Computed values

Q: What does r2SCAN with half a core hole give for a hydroxyl's O at interstitial H (charge +1) in amorphous In-Ga-O with In:Ga = 2:1 (remark: such values missed their lab check; a learned potential made the glass; some sites include a lasting rearrangement of the glass)?
A: The shift in the O K-edge absorption threshold from that of the same atom with no defect, average of 33 sites is 1.86 eV, the shift of the O K-edge absorption threshold with respect to the same atom in the absence of the defect, minimum across 33 sites is 1.37 eV, the O K-edge absorption onset shift relative to the same atom without the defect, maximum over 33 sites is 2.47 eV, the 1σ dispersion of the change in onset position of the oxygen K absorption edge over 33 sites is 0.31 eV, the O K-edge XAS onset shift versus the same atom in the defect-free cell, averaged over 7 sites with 2 In neighbours is 1.57 eV and the O K-edge XAS onset shift vs. the same atom without the defect (mean of the 4 sites with 2 In and 1 Ga nearest neighbors) is 2.16 eV.

Q: What does r2SCAN with half a core hole give for an O atom (neighbours Ga at 1.90 Å (which has 4 O), Zn at 1.98 Å (4 O), In at 2.13 Å (5 O); 1.72 Å from the defect) at an O vacancy (charge +2; the missing O was bonded to 3 In and 1 Ga; nearest metals Ga at 2.2 Å, In at 2.3 Å, In at 2.4 Å, In at 2.5 Å and Zn at 3.2 Å) in non-crystalline In–Ga–Zn oxide with [In]:[Ga]:[Zn] = 3:1:2 (remark: such values missed their lab check; a learned potential made the glass)?
A: The O K-edge onset energy relative to that of the same atom in the defect-free cell is -0.19 eV and the shift in the center of gravity of the O K-edge absorption relative to the same atom without the defect is -0.85 eV.

Task: estimate the r2SCAN with half a core hole result for an O atom (neighbours Ga at 1.84 Å (which has 4 O), Ga at 1.89 Å (4 O), Ga at 1.95 Å (5 O); 2.71 Å from the defect) at an O vacancy (charge 0; the missing O was bonded to 3 Ga; nearest metals Ga at 1.5 Å, Ga at 1.8 Å, Ga at 2.4 Å, Ga at 2.9 Å and In at 3.6 Å) in amorphous In-Ga oxide (In:Ga = 1:5) (remark: such values missed their lab check; a learned potential made the glass).
Answer: O K-edge onset energy relative to that of the same atom in the defect-free cell -0.02 eV and shift in the center of gravity of the O K-edge absorption relative to the same atom without the defect -0.27 eV

Task: estimate the r2SCAN with a full core hole result for an O atom (of a hydroxyl; neighbours In at 2.16 Å (which has 6 O), In at 2.25 Å (6 O), Zn at 2.26 Å (5 O), Zn at 2.45 Å (5 O); H at 0.969 Å; 0.97 Å from the defect) at interstitial H (charge +1; as a hydroxyl; nearest metals In at 2.5 Å, Zn at 2.5 Å, Zn at 2.7 Å, Zn at 2.7 Å and In at 2.7 Å) in amorphous InGaZnO₄ cooled from the melt at 270 K/ps (remark: such values missed their lab check; a learned potential made the glass).
Answer: O K-edge onset energy relative to that of the same atom in the defect-free cell 2.15 eV and shift in the center of gravity of the O K-edge absorption relative to the same atom without the defect 0.90 eV

Task: estimate the r2SCAN with half a core hole result for an O atom (neighbours Ga at 1.91 Å (which has 4 O), In at 2.25 Å (5 O), In at 2.26 Å (5 O), In at 2.53 Å (6 O); 3.18 Å from the defect) at an O vacancy (charge +2; the missing O was bonded to 2 In and 2 Ga; nearest metals Ga at 2.3 Å, In at 2.3 Å, Ga at 2.4 Å, In at 2.6 Å and Ga at 3.4 Å) in amorphous In-Ga-O with In:Ga = 3:1 (remark: such values missed their lab check; a learned potential made the glass; includes a lasting rearrangement of the glass).
Answer: O K-edge onset energy relative to that of the same atom in the defect-free cell 0.53 eV and shift in the center of gravity of the O K-edge absorption relative to the same atom without the defect -0.18 eV